| Compound | Symmetry | Functional | ΔE_ads(CO) with the XC functional of this run [eV] |
|---|---|---|---|
| K₂HoCl₅(011) | Pnma, orthorhombic | r2SCAN+rVV10 | -0.43 |